Simulation summary

RbLiZnO2 in I-4m2, tetragonal by PBEsol+D3(BJ) → computed bandgap energy 2.14 eV
Rh8Co in I4/mmm, tetragonal by DFT-r2SCAN (remark: not the ground state) → computed bandgap energy 0.00 eV
InSn in P-6m2, (11-20) surface, 9.7 Å film by DFT-HSE06 → computed bandgap energy 0.00 eV [experimental value: bulk InSn (phase not stated): band gap = 0 eV (a metal, no gap)]
BiSb3P4S4 in P1, triclinic by HSE06+D3 → computed bandgap energy 1.55 eV
NbV2C in Cmcm, orthorhombic, (010) face, 13.2 Å film by DFT-HSE06 → computed bandgap energy 0.00 eV
MgTa2S4 in Pnnm by DFT-PBEsol → computed bandgap energy 0.44 eV
Ni5Cu in P-6m2, hexagonal, (11-20) face, 3.7 Å film by DFT-HSE06 → computed bandgap energy 0.00 eV
Ir2Rh in P-3m1, trigonal by DFT (LDA) → computed bandgap energy 0.00 eV
SrCuGaN in P4/nmm, tetragonal, (100) face, 15.0 Å film by rev-vdW-DF2 → computed bandgap energy 0.00 eV
tiemannite (HgSe) by DFT-HSE06 → computed bandgap energy 0.00 eV [experimental value: band gap = 0.0 eV (zero-gap material)]
NiAs-type TiSe in P63/mmc, hexagonal, (11-20) face, 10.1 Å film by DFT-HSE06 → computed bandgap energy 0.00 eV
2H-VSe2, isolated sheet, 3 layers by HLE17 → computed bandgap energy 0.00 eV
La2PtPd2 in Immm, orthorhombic, (001) face, 8.0 Å film by HSE12s+SOC → computed bandgap energy 0.00 eV
RbK2OsO4 in I-4m2, (100) surface, 6.3 Å film by DFT-HSE06 → computed bandgap energy 1.56 eV
dittmarite-type KH2MnPO5, (100) face, 5.7 Å film by LDA+U (remark: not the ground state) → computed bandgap energy 3.03 eV
Ni2CuAl4 in R-3m, rhombohedral, (11-20) face, 8.1 Å film by rMS-RPBEl → computed bandgap energy 0.00 eV
La4Sc, thin (110)-oriented layer, about 8 Å thick ({100} on the underlying cubic axes), with Gd for the outermost La by DFT-HSE06 → computed bandgap energy 0.00 eV
Al2NP in Pmn21, orthorhombic by HSE03 → computed bandgap energy 0.87 eV
SrTiNiAs2 in I-4m2, tetragonal, (100) face, 7.9 Å film by DFT-PBEsol → computed bandgap energy 0.00 eV
Cu4Sb4Se3STe4 in Pm, monoclinic by PBEsol+D3(BJ) → computed bandgap energy 0.21 eV
PbCdSnS3 in P3m1, trigonal, (11-20) face, 4.0 Å film by sX-LDA → computed bandgap energy 2.24 eV
Ba2Lu2O5 in C2/m by DFT-PBEsol → computed bandgap energy 3.14 eV
Ti3Ir2Zn3 in P-62m, hexagonal, (10-10) face, 6.0 Å film by DFT-HSE06 → computed bandgap energy 0.00 eV
Pd2Al in Pnma by HSE03 → computed bandgap energy 0.00 eV
Pd5AuAl6 in P2/m, monoclinic by DFT-PBEsol → computed bandgap energy 0.00 eV
CaSc4Pd5, (110) film, about 9 Å thick (on the ordered crystal's own axes), with Ba for the outermost Ca by HSE12s → computed bandgap energy 0.00 eV
K3NaCu4S4 in C2/m, monoclinic by DFT-PBEsol → computed bandgap energy 0.37 eV
Sr2HgAsSb in Cmc21, orthorhombic by DFT-HSE06 → computed bandgap energy 0.43 eV
HfZrO in P2/m, monoclinic by DFT-r2SCAN → computed bandgap energy 0.00 eV
CuAgAl2O4 in P2/m, monoclinic by r²SCAN+D4 → computed bandgap energy 1.87 eV
ZrTe in P-6m2, hexagonal by DFT-HSE06 → computed bandgap energy 0.00 eV
fcc RuH by DFT (LDA) → computed bandgap energy 0.00 eV